Calculated properties

formula, space group, system, functional, remark, surface energy γ [J/m^2]
CsNaTl6Sr12O16, #156, (01-12) surface, r2SCAN+rVV10, -, 0.53
MnIn23As7TeSe24, #8, (021) surface, r2SCAN+rVV10, perhaps lowered by a distortion, 0.61
ZrPtGa2, #63, (112) surface, r2SCAN meta-GGA, -, 1.47
Sr3Ca3Sc2Ir2O12, #155, (10-10) surface, r2SCAN meta-GGA, -, 1.42
Ti3ZnC2 MAX phase, -, (0001) surface, r2SCAN meta-GGA, -, 1.77
K2Cd3Te4, #62, (211) surface, r2SCAN+rVV10, -, 0.39
RbScTe2, #194, (10-11) surface, r2SCAN+rVV10, -, 0.49
Ta7V3O20, #65, (001) surface, r2SCAN meta-GGA, -, 1.64
ScTe3, P-3m1, (0001) surface, r2SCAN+D4, -, 0.11
LiCaY3GeS4, Cm, (40-1) surface, r2SCAN meta-GGA, -, 0.63
Nb5Hg2Te2, I4/mmm, "(001) surface, another cut", r2SCAN+rVV10, -, 0.38
Ac3O4, #162, (0001) surface, r2SCAN meta-GGA, -, 0.54
CsMoReO7, #9, (061) surface, r2SCAN+U+rVV10, perhaps lowered by a distortion, 0.60
Ba2Sr3O(O2)4, #139, (001) surface, r2SCAN meta-GGA, -, 0.32
Ga7AlSb8, #216, (100) surface, r2SCAN+rVV10, -, 0.87
In3AlAs4, #215, (310) surface, r2SCAN+rVV10, perhaps lowered by a distortion, 0.95